| compound | case | method | remark | result |
|---|---|---|---|---|
| the aqueous cleavage of the Ga-O bond of Ga(OH)2(H2O)-OGa(OH)2(H2O) (a cluster model of Ga2O3) by HBr | 3 further explicit waters, etchant at 1 mol/L, its parts already together, a path on which the metal first binds the new group | ωB97M-V/C-PCM//B3LYP-D4 | this method missed its lab check; the change with temperature is unreliable; the metal has fewer neighbors than in many solids, so may react far more easily than its film; the metal may hold too few waters; ωB97M-V's barriers on metals are below measured ones; forms with a further bridge, which can be much lower, were left out | log10 of the Eyring rate constant per bond (s⁻¹) at 80 °C and 1 M preassociated etchant 8.4 |
| cleavage of the Si–Sn bond by HF in water for the SiF3-SnH3 cluster model of SiGeSn | 3 additional explicit H₂O, etchant at 1 mol L⁻¹, associative reaction path | PBE0-D3(BJ)/SMD//B3LYP-D4 | this method missed its lab check; the change with temperature is unreliable | common logarithm of the transition-state theory (TST) rate per bond per second in 1 molar etchant at 80 °C 2.9 |
| the aqueous cleavage of the Si-Ge bond of Si(OSiH3)3-GeH3 (a cluster model of SiGe under its native oxide) by HF2⁻ | 3 further explicit waters, etchant at 1 mol/L, associative path | PBE0-D3(BJ)/SMD//B3LYP-D4 | this method missed its lab check; the change with temperature is unreliable; B3LYP-D4 and ωB97M-V disagree, so the saddle may be misplaced; ωB97M-V's barriers for Ge and SiGe are far above those from measured etch rates | common logarithm of the transition-state theory (TST) rate per bond per second in 1 molar etchant at 80 °C 1.2 |
| the aqueous cleavage of the Sn-O bond of Sn(OH)2F-OSn(OH)3 (a cluster model of SnO2) by water | 3 further explicit waters, in pure water, hydrolysis | r2SCAN-D4/SMD//B3LYP-D4 | this method missed its lab check; the change with temperature is unreliable; the metal has fewer neighbors than in many solids, so may react far more easily than its film; the metal may hold too few waters; ωB97M-V's barriers on metals are below measured ones; forms with a further bridge, which can be much lower, were left out | log10(k_Eyring/s⁻¹) per bond at 80 °C in pure water 6.1; log10(k_Eyring/s⁻¹) per bond at 160 °C in pure water 7.3 |
| oxidation of the Ge–H bond in Ge(OH)3-H by peracetic acid in aqueous solution | 1 M etchant, +3 explicit H2O, multi-step oxidation | PBE0-D3(BJ)/SMD//B3LYP-D4 | this method missed its lab check; the change with temperature is unreliable; B3LYP-D4 and ωB97M-V disagree, so the saddle may be misplaced; ωB97M-V's barriers for Ge and SiGe are far above those from measured etch rates | common logarithm of the transition-state theory (TST) rate per bond per second in 1 molar etchant at 80 °C -4.9 |
| F⁻-induced Ge–Sn bond scission in the GeSn model cluster GeH2(OH)-SnH3 in water | explicit solvation by 3 extra waters, 1 molar etchant, direct channel, not via an adduct | LC-ωPBE-D3(BJ)/SMD//B3LYP-D4 | this method missed its lab check; the change with temperature is unreliable | common logarithm of the transition-state theory (TST) rate per bond per second in 1 molar etchant at 80 °C -9.7 |
| Si–Ge bond cleavage in SiH(SiH3)2-GeH3 (a cluster model of SiGe) by HF2⁻ in aqueous solution | 3 additional explicit H₂O, etchant at 1 mol L⁻¹, associative reaction path | ωB97M-V/C-PCM//B3LYP-D4 | this method missed its lab check; the change with temperature is unreliable; a lower path may exist; ωB97M-V's barriers for Ge and SiGe are far above those from measured etch rates | common logarithm of the transition-state theory (TST) rate per bond per second in 1 molar etchant at 80 °C -4.7 |
| aqueous cleavage of the Ge-O bond of Ge(OH)3-OSi(OH)3 (a cluster model of SiGe's oxide) by H2O2 (keeping its O-O bond) | 3 additional explicit H₂O, etchant at 1 mol L⁻¹, associative reaction path | r2SCAN-D4/SMD//B3LYP-D4 | this method missed its lab check; the change with temperature is unreliable | common logarithm of the transition-state theory (TST) rate per bond per second in 1 molar etchant at 80 °C 4.9 |
| cleavage of the In–As bond by HCl in water for the In(OH)2(H2O)-AsH2 cluster model of InAs | 1 M pre-complexed etchant, +3 explicit H2O, new metal-ligand bond forms first | DLPNO-CCSD(T)/CBS//B3LYP-D4 plus ωB97M-V/SMD solvation | this method missed its lab check; the change with temperature is unreliable; the metal has fewer neighbors than in many solids, so may react far more easily than its film; the metal may hold too few waters; ωB97M-V's barriers on metals are below measured ones | log10 of the Eyring rate constant per bond (s⁻¹) at 80 °C and 1 M preassociated etchant -3.3 |
| aqueous cleavage of the B-O bond of B(OH)2-OSi(OH)3 (a cluster model of borosilicate glass) by water (helped by F⁻) | 3 additional explicit H₂O, etchant at 1 mol L⁻¹, associative reaction path | LC-ωPBE-D3(BJ)/SMD//B3LYP-D4 | this method missed its lab check; the change with temperature is unreliable | common logarithm of the transition-state theory (TST) rate per bond per second in 1 molar etchant at 80 °C 4.2 |
| acid hydrolysis of the Ge–O bond in the GeO2 cluster model GeCl3-OGeH3 by aqueous H3O⁺ | 3 additional explicit H₂O, etchant at 1 mol L⁻¹, associative reaction path | r2SCAN-D4/SMD//B3LYP-D4 | this method missed its lab check; the change with temperature is unreliable | common logarithm of the transition-state theory (TST) rate per bond per second in 1 molar etchant at 80 °C 1.7; common logarithm of the transition-state theory (TST) rate per bond per second in 1 molar etchant at 160 °C 1.9 |
| aqueous oxidation of the Si-H bond of Si(OSiH3)2(SiH3)-H (a cluster model of silicon's native oxide) by HO2⁻ | 1 M etchant, +3 explicit H2O, multi-step oxidation | ωB97M-V/C-PCM//B3LYP-D4 | this method missed its lab check; the change with temperature is unreliable | common logarithm of the transition-state theory (TST) rate per bond per second in 1 molar etchant at 80 °C 3.8 |
| aqueous oxidation of the Si-C bond of Si(OH)3-CH2SiH3 (a cluster model of SiC or SiCO) by H2O2 with F⁻ | microsolvated by 3 additional waters, 1 M etchant with its components preassociated, oxidation via a stepwise route | r2SCAN-D4/SMD//B3LYP-D4 | this method missed its lab check; the change with temperature is unreliable | log10 of the Eyring rate constant per bond (s⁻¹) at 80 °C and 1 M preassociated etchant -3.9 |
| Si-Si bond breaking by aqueous HF in the presence of acetic acid for silicon modeled as a SiH2(SiH3)-SiH3 cluster | explicit solvation by 3 extra waters, 1 molar etchant in preassociated form, associative channel | PBE0-D3(BJ)/SMD//B3LYP-D4 | this method missed its lab check; the change with temperature is unreliable | log10 of the Eyring rate constant per bond (s⁻¹) at 80 °C and 1 M preassociated etchant -4.5 |
| etch reaction of Si(SiH3)(OH)2-SiH3 with NH4⁺/F⁻ (silicon cluster model, Si-Si bond breaking, aqueous) | explicit solvation by 3 extra waters, 1 molar etchant in preassociated form, associative channel | LC-ωPBE-D3(BJ)/SMD//B3LYP-D4 | this method missed its lab check; the change with temperature is unreliable | log10 of the Eyring rate constant per bond (s⁻¹) at 80 °C and 1 M preassociated etchant 1.9 |
| Nb–N bond cleavage in NbO(OH)2-NHNbO(OH)2 (a cluster model of an oxidized niobium nitride surface) by HCl in aqueous solution | 1 M pre-complexed etchant, +3 explicit H2O, new metal-ligand bond forms first | r2SCAN-D4/SMD//B3LYP-D4 | this method missed its lab check; the change with temperature is unreliable; rough, as its top isn't a saddle; the metal has fewer neighbors than in many solids, so may react far more easily than its film; the metal may hold too few waters; ωB97M-V's barriers on metals are below measured ones; forms with a further bridge, which can be much lower, were left out | log10 of the Eyring rate constant per bond (s⁻¹) at 80 °C and 1 M preassociated etchant 9.1 |
| the aqueous cleavage of the Si-N bond of Si(NH2)2F-NH2 (a cluster model of silicon nitride) by H3PO4 | 3 further explicit waters, etchant at 1 mol/L, associative path | r2SCAN-D4/SMD//B3LYP-D4 | this method missed its lab check; the change with temperature is unreliable; ωB97M-V's Si-N barriers are far below those from measured etch rates | common logarithm of the transition-state theory (TST) rate per bond per second in 1 molar etchant at 80 °C 6.6; common logarithm of the transition-state theory (TST) rate per bond per second in 1 molar etchant at 160 °C 8.1 |
| reaction Si(OH)3-OAl(OH)2(H2O) + HF + H3O⁺ (aqueous Si–O cleavage, Al silicate cluster model) | explicit solvation by 3 extra waters, 1 molar etchant in preassociated form, associative channel | LC-ωPBE-D3(BJ)/SMD//B3LYP-D4 | this method missed its lab check; the change with temperature is unreliable; the metal has fewer neighbors than in many solids, so may react far more easily than its film; the metal may hold too few waters; forms with a further bridge, which can be much lower, were left out | log10 of the Eyring rate constant per bond (s⁻¹) at 80 °C and 1 M preassociated etchant 4.0 |
| Ge wet-etch step modeled by Ge-Ge cleavage of the Ge(GeH3)2F-GeH3 cluster with HF in water | explicit solvation by 3 extra waters, 1 molar etchant, direct channel, not via an adduct | LC-ωPBE-D3(BJ)/SMD//B3LYP-D4 | this method missed its lab check; the change with temperature is unreliable; ωB97M-V's barriers for Ge and SiGe are far above those from measured etch rates | common logarithm of the transition-state theory (TST) rate per bond per second in 1 molar etchant at 80 °C -12.1 |
| aqueous cleavage of the Si-Si bond of SiH(NH2)2-SiH3 (a cluster model of silicon-rich nitride) by HF2⁻ | 3 additional explicit H₂O, etchant at 1 mol L⁻¹, associative reaction path | ωB97M-V/C-PCM//B3LYP-D4 | this method missed its lab check; the change with temperature is unreliable; probably overstates the barrier, as another protonated group would leave first | common logarithm of the transition-state theory (TST) rate per bond per second in 1 molar etchant at 80 °C 4.1 |
| aqueous cleavage of the Si-O bond of Si(OSiH3)2(SiH3)-OSiH3 (a cluster model of silicon's native oxide) by water | extra explicit H2O: 3, medium: pure water, mechanism: associative | ωB97M-V/C-PCM//B3LYP-D4 | this method missed its lab check; the change with temperature is unreliable | log10(k_Eyring/s⁻¹) per bond at 80 °C in pure water -4.8; log10(k_Eyring/s⁻¹) per bond at 160 °C in pure water -3.5 |
| the aqueous oxidation of the Ge-Ge bond of Ge(GeH3)(OH)2-GeH3 (a cluster model of germanium) by Cl2 | 3 further explicit waters, etchant at 1 mol/L, one-step oxidation | LC-ωPBE-D3(BJ)/SMD//B3LYP-D4 | this method missed its lab check; the change with temperature is unreliable; ωB97M-V's barriers for Ge and SiGe are far above those from measured etch rates | common logarithm of the transition-state theory (TST) rate per bond per second in 1 molar etchant at 80 °C -3.7 |
| aqueous cleavage of the Si-H bond of Si(BH3⁻)(SiH3)(OH)-H (a cluster model of silicon with boron) by F⁻ | 3 additional explicit H₂O, etchant at 1 mol L⁻¹, associative reaction path | DLPNO-CCSD(T)/CBS//B3LYP-D4 plus ωB97M-V/SMD solvation | this method missed its lab check; the change with temperature is unreliable; continuum solvation is poor at so high a charge | common logarithm of the transition-state theory (TST) rate per bond per second in 1 molar etchant at 80 °C -6.1 |
| the aqueous oxidation of the Ge-Si bond of Ge(SiH3)(OH)2-SiH3 (a cluster model of SiGe) by HO2⁻ | 1 further explicit water, etchant at 1 mol/L, multistep oxidation | ωB97M-V/C-PCM//B3LYP-D4 | this method missed its lab check; the change with temperature is unreliable; with so few waters the separated reactants lie too high, so the etchant seems too reactive; ωB97M-V's barriers for Ge and SiGe are far above those from measured etch rates | common logarithm of the transition-state theory (TST) rate per bond per second in 1 molar etchant at 80 °C 6.5 |
| aqueous cleavage of the Sn-O bond of Sn(OH)3-OZn(OH)(H2O)2 (a cluster model of an oxide of In, Ga, Zn or Sn, such as IGZO or ITO) by HCl | 1 M pre-complexed etchant, +3 explicit H2O, new metal-ligand bond forms first | ωB97M-V/C-PCM//B3LYP-D4 | this method missed its lab check; the change with temperature is unreliable; the metal has fewer neighbors than in many solids, so may react far more easily than its film; the metal may hold too few waters; ωB97M-V's barriers on metals are below measured ones; forms with a further bridge, which can be much lower, were left out | log10 of the Eyring rate constant per bond (s⁻¹) at 80 °C and 1 M preassociated etchant 3.2 |
| the aqueous cleavage of the Si-O bond of Si(OSiH3)3-OH (a cluster model of SiO2) by NH2OH (by its O) | 3 further explicit waters, etchant at 1 mol/L, associative path | PBE0-D3(BJ)/SMD//B3LYP-D4 | this method missed its lab check; the change with temperature is unreliable | common logarithm of the transition-state theory (TST) rate per bond per second in 1 molar etchant at 80 °C -1.1 |
| reaction in water in which HO2⁻ oxidizes the Si-H bond of Si(GeH3)F2-H (a molecular model of SiGe) | 1 M etchant, +3 explicit H2O, multi-step oxidation | PBE0-D3(BJ)/SMD//B3LYP-D4 | this method missed its lab check; the change with temperature is unreliable | common logarithm of the transition-state theory (TST) rate per bond per second in 1 molar etchant at 80 °C 4.9 |
| reaction of HCl with the gallium silicate model compound Ga(OH)2(H2O)-OSi(OH)3 to break the Ga–O bond under aqueous conditions | 1 M pre-complexed etchant, +3 explicit H2O, new metal-ligand bond forms first | PBE0-D3(BJ)/SMD//B3LYP-D4 | this method missed its lab check; the change with temperature is unreliable; the metal has fewer neighbors than in many solids, so may react far more easily than its film; the metal may hold too few waters; ωB97M-V's barriers on metals are below measured ones; forms with a further bridge, which can be much lower, were left out | log10 of the Eyring rate constant per bond (s⁻¹) at 80 °C and 1 M preassociated etchant 7.8 |
| aqueous reaction between HF and Si(OH)3-H that breaks the Si–H bond | 3 additional explicit H₂O, etchant at 1 mol L⁻¹, associative reaction path | ωB97M-V/C-PCM//B3LYP-D4 | this method missed its lab check; the change with temperature is unreliable | common logarithm of the transition-state theory (TST) rate per bond per second in 1 molar etchant at 80 °C -0.1 |
| Si–O bond cleavage in Si(OH)2F-OSi(OH)3 (a cluster model of SiO2) by OH⁻ in aqueous solution | 4 additional explicit H₂O, etchant at 1 mol L⁻¹, associative reaction path | r2SCAN-D4/SMD//B3LYP-D4 | this method missed its lab check; the change with temperature is unreliable | common logarithm of the transition-state theory (TST) rate per bond per second in 1 molar etchant at 80 °C 7.4 |
| Si-O bond breaking by H2O, with assistance from HF, in the water-solvated Si(OH)F2-OSiH3 cluster model of SiO2 | 3 additional explicit H₂O, etchant at 1 mol L⁻¹, associative reaction path | r2SCAN-D4/SMD//B3LYP-D4 | this method missed its lab check; the change with temperature is unreliable | common logarithm of the transition-state theory (TST) rate per bond per second in 1 molar etchant at 80 °C 4.2 |
| aqueous cleavage of the Si-O bond of Si(OH)3-OB(OH)3⁻ (a cluster model of borosilicate glass) by F⁻ | 3 additional explicit H₂O, etchant at 1 mol L⁻¹, associative reaction path | ωB97M-V/C-PCM//B3LYP-D4 | this method missed its lab check; the change with temperature is unreliable; continuum solvation is poor at so high a charge | common logarithm of the transition-state theory (TST) rate per bond per second in 1 molar etchant at 80 °C 0.0 |